Calculated properties

| compound | space group | system | method | result | measured |
|---|---|---|---|---|---|
| S1 Se1 Sn2 | No. 11 | - | r2SCAN+rVV10 | density 5.59 g/cm³; energy above competing phases 4 meV/atom; cohesive energy 3.67 eV/atom | - |
| Se5 Sn1 | No. 12 | - | r2SCAN+rVV10 | density 5.61 g/cm³; energy above competing phases 102 meV/atom; cohesive energy 2.95 eV/atom | - |
| As3 Cs2 Na3 Se1 W1 | No. 14 | - | r²SCAN | density 4.17 g/cm³; energy above competing phases 90 meV/atom; cohesive energy 3.03 eV/atom | - |
| C3 Mo2 Ta2 | No. 12 | - | r²SCAN | density 11.74 g/cm³; energy above competing phases 44 meV/atom; cohesive energy 7.55 eV/atom; states at Fermi level 0.40 per eV per atom | - |
| brownmillerite-type Sr$_2$Fe$_2$O$_5$ | No. 46 | - | r²SCAN | density 5.02 g/cm³; energy above competing phases -7 meV/atom; cohesive energy 5.40 eV/atom | - |
| Ge1 Mn1 O4 | No. 109 | - | r2SCAN+rVV10 | density 5.74 g/cm³; energy above competing phases 7 meV/atom; cohesive energy 5.11 eV/atom | - |
| Al1 W1 | No. 129 | - | r²SCAN | density 11.41 g/cm³; energy above competing phases 27 meV/atom; cohesive energy 5.90 eV/atom; states at Fermi level 0.40 per eV per atom | - |
| norbergite-type Al$_3$BO$_6$ | - | - | r²SCAN | density 3.78 g/cm³; energy above competing phases 18 meV/atom; cohesive energy 6.52 eV/atom | - |
| BaPtSi | P213 | - | r²SCAN | density 8.04 g/cm³; energy above competing phases -170 meV/atom; cohesive energy 5.21 eV/atom; states at Fermi level 0.20 per eV per atom | - |
| Cd23 Pt1 Se24 | No. 12 | nonmagnetic calculation | HSE | density 6.83 g/cm³ | - |
| I6 Pb1 Th1 | No. 163 | - | r²SCAN | density 5.05 g/cm³; energy above competing phases -16 meV/atom; cohesive energy 3.23 eV/atom | - |
| N2 O7 Ti1 | No. 15 | - | r2SCAN+U+rVV10 | density 2.34 g/cm³; energy above competing phases 41 meV/atom | - |
| Cu1 Ga4 Nb1 Ti1 Zn1 | No. 123 | - | r²SCAN | density 7.72 g/cm³; energy above competing phases 8 meV/atom; cohesive energy 3.84 eV/atom; states at Fermi level 0.22 per eV per atom | - |
| Au1 C1 Ti2 | No. 164 | - | r²SCAN | density 8.96 g/cm³; energy above competing phases 83 meV/atom; cohesive energy 5.78 eV/atom; states at Fermi level 0.41 per eV per atom | - |
| Ac2 Ni1 Si1 | No. 38 | - | r²SCAN | density 8.33 g/cm³; energy above competing phases 78 meV/atom; cohesive energy 4.55 eV/atom; states at Fermi level 0.61 per eV per atom | - |
| O2 Ti1 | No. 12 | - | r²SCAN | density 3.72 g/cm³; energy above competing phases 34 meV/atom; cohesive energy 6.75 eV/atom | O2 Ti1 (rutile, P42/mnm): density = 4.26 g/cm³ (white pigment), cohesive energy = 6.63 eV per atom |